Computed values

r²SCAN gives ordered Ba0.5Sr0.5O (P4mm, tetragonal) a computed bandgap energy of 2.51 eV.